crystal & space group & case & functional & remark & result \\
\hline
SrPtIn4 & Cmcm & - & r2SCAN meta-GGA & - & average DOS within approximately ±0.4 eV of the Fermi level 0.355 states/eV per atom \\
TaMoN & No. 129 & - & TASK & - & average DOS within approximately ±0.4 eV of the Fermi level 0.245 states/eV per atom \\
W7Mo & R-3m & neutral N interstitial, 32-atom cell & HSE06 hybrid DFT & - & average DOS within approximately ±0.4 eV of the Fermi level 0.393 states/eV per atom \\
ordered Ta$_{0.5}$Nb$_{0.5}$Mo & No. 47 & neutral Ta antisite on the Mo site (next to 4 Mo and 4 Ta), 32-atom supercell & DFT (PBEsol) & - & average DOS within approximately ±0.4 eV of the Fermi level 0.731 states/eV per atom \\
BaGa$_{2}$Ge$_{2}$ & No. 164 & - & r2SCAN meta-GGA & - & average DOS within approximately ±0.4 eV of the Fermi level 0.204 states/eV per atom \\
NbIrNiZn & No. 119 & Ni-site Li, 1/8 substitution & r2SCAN meta-GGA & doubtful: the average over energy may be far from the value at the Fermi level itself, and can even change the other way & average DOS within approximately ±0.4 eV of the Fermi level 0.482 states/eV per atom \\
TiPt4Se10 & P-3m1 & - & HISS & - & average DOS within approximately ±0.4 eV of the Fermi level 0.086 states/eV per atom \\
NbFe$_{4}$Pd & No. 216 & neutral vacancy on the Fe sublattice, 24-atom supercell & HSE06 hybrid DFT & - & average DOS within approximately ±0.4 eV of the Fermi level 0.533 states/eV per atom; spin polarization near the Fermi level -27.06 %; net spin magnetization integrated over the cell 37.82 μB; largest atomic spin magnetic moment 3.122 μB \\
Ca$_{2}$Zn$_{4}$Ga$_{3}$Si & No. 115 & Zn-site In (site 3 of 3), 1/12 substitution & r2SCAN+SOC & - & average DOS within approximately ±0.4 eV of the Fermi level 0.286 states/eV per atom \\
TaMoS$_{3}$Se & No. 164 & - & BEEF-vdW & - & average DOS within approximately ±0.4 eV of the Fermi level 0.331 states/eV per atom \\
CaIr2In2 & Fmmm & - & r2SCAN meta-GGA & - & average DOS within approximately ±0.4 eV of the Fermi level 0.458 states/eV per atom \\
La$_{8}$Rh$_{3}$Co & No. 166 & La-site Zr (next to 3 Rh), 1/16 substitution & r2SCAN meta-GGA & - & average DOS within approximately ±0.4 eV of the Fermi level 0.979 states/eV per atom \\
ScZrGa$_{4}$ & No. 216 & Zr-site W, 1/4 substitution & HSEsol & - & average DOS within approximately ±0.4 eV of the Fermi level 0.280 states/eV per atom \\
Mo$_{4}$Co$_{3}$ & No. 191 & - & r2SCAN+rVV10 & - & average DOS within approximately ±0.4 eV of the Fermi level 1.019 states/eV per atom \\
W$_{2}$FeB$_{2}$ & No. 127 & Fe-site Ni, 1/6 substitution & DFT (PBEsol) & - & average DOS within approximately ±0.4 eV of the Fermi level 0.506 states/eV per atom; spin polarization near the Fermi level -29.18 %; net spin magnetization integrated over the cell 7.962 μB; largest atomic spin magnetic moment 1.527 μB \\
CuInGa$_{4}$O$_{8}$ & No. 216 & - & r2SCAN+rVV10 & - & average DOS within approximately ±0.4 eV of the Fermi level 0.485 states/eV per atom; spin polarization near the Fermi level -10.85 %; largest atomic spin magnetic moment 0.061 μB \\
TiPtS$_{4}$ & No. 164 & Ti-site In, 1/4 substitution & rev-vdW-DF2 & - & average DOS within approximately ±0.4 eV of the Fermi level 0.223 states/eV per atom \\
shandite-type Pd$_{3}$Tl$_{2}$S$_{2}$ & - & Tl-site Sn (8-fold site), 1/8 substitution & DFT (PBEsol) & - & average DOS within approximately ±0.4 eV of the Fermi level 0.500 states/eV per atom \\
Ta$_{3}$Sn & No. 123 & neutral Sn antisite on the Ta site (site 2 of 2), 32-atom supercell & HSE06 hybrid DFT & - & average DOS within approximately ±0.4 eV of the Fermi level 0.480 states/eV per atom \\
Hf$_{5}$VC$_{2}$N$_{4}$ & No. 156 & neutral Hf antisite on the vanadium site, 48-atom supercell & r2SCAN+D3(BJ)-ATM & doubtful: the cells may differ in a second way, such as a distortion that only some of them made, so their differences needn't come from the stated change & average DOS within approximately ±0.4 eV of the Fermi level 0.282 states/eV per atom \\
Mn4FeNi5 & C2/m & - & HISS & - & average DOS within approximately ±0.4 eV of the Fermi level 0.105 states/eV per atom; spin polarization near the Fermi level 99.02 %; largest atomic spin magnetic moment 4.051 μB \\
HfZr$_{2}$Ta$_{3}$N$_{6}$ & No. 156 & Ta-site Na (site 1 of 3), 1/12 substitution & r2SCAN meta-GGA & - & average DOS within approximately ±0.4 eV of the Fermi level 0.255 states/eV per atom \\
Mg2LaPt2 & I4/mmm & Co substituting for Pt, 1 in 10 & DFT (PBEsol) & - & average DOS within approximately ±0.4 eV of the Fermi level 0.521 states/eV per atom \\
Sc$_{4}$As$_{3}$Te & No. 65 & Sc-site Mo (next to 5 As and 1 Te), 1/16 substitution & SCAN+rVV10 & - & average DOS within approximately ±0.4 eV of the Fermi level 0.317 states/eV per atom \\